Calculated properties

When orthorhombic Ta3AlC (space group Cmcm) is calculated with r²SCAN, the free-carrier plasma energy without interband screening is 3.68 eV, the smallest eigenvalue of the unscreened plasma frequency tensor is 2.58 eV, the energy of the lowest plasmon mode is 21.23 eV, the αs (opaque sample) is 45 %, the visible transmittance T_vis at a film thickness of 10 nm is 23 % and the hyperbolic spectral bandwidth Δ(ħω) is 0.00 eV. When orthorhombic Ba3InSb3 (space group Pnma) is calculated with r2SCAN+rVV10 shifted to the HSE06 gap, the refractive index n (λ → ∞) is 3.27, the ion-clamped dielectric constant is 10.7, the index of refraction at 589 nm is 3.90, the static electronic birefringence is 0.157, the Δn at 589 nm is 0.207 and the direct absorption edge (α = 1 μm⁻¹) is 0.99 eV. We ran r²SCAN on tetragonal Mg5Ag4 (space group I4/mmm) and found that its hyperbolic spectral bandwidth Δ(ħω) is 0.00 eV and its average interband dielectric loss factor ε″ over the 800–2500 nm band is 22. When NiZnSi (space group Pnma) is calculated with r²SCAN, the plasma frequency is 3.93 eV, the Fermi-surface rms average of vF is 5.17 ×10⁵ m/s, the ρ0λ product is 17.6 ×10⁻¹⁶ Ω m², the plasma frequency along the direction where it is lowest is 3.50 eV, the maximum plasma frequency is 4.33 eV and the electrical resistivity times electron mean free path (ρ·λ) for transport along the best axis is 15.7 ×10⁻¹⁶ Ω m². When orthorhombic YPtZn3 (space group Cmcm) is calculated with r²SCAN, the reflectance dip wavelength is 400 nm and the reflectance R(λ_dip) is 40 %. We ran r2SCAN shifted to the HSE06 gap on Ho2SiO4S (space group Pbcm) and found that its refractive index at 589 nm for light polarized along a is 2.10, its refractive index along the b axis at 589 nm is 2.12 and its n (E ∥ c, λ = 589 nm) is 2.10. We ran r2SCAN+U on monoclinic Zn2NiTeO6 (space group C2/c) and found that its V/N is 10.8 Å3/atom. We ran r2SCAN+rVV10 on triclinic C12H12Br4CuN2 (space group P-1) and found that its C11 is 18.7 GPa, its C12 is 10.1 GPa, its C13 is 5.2 GPa, its C22 is 14.7 GPa, its C23 is 7.6 GPa and its C33 is 25.0 GPa.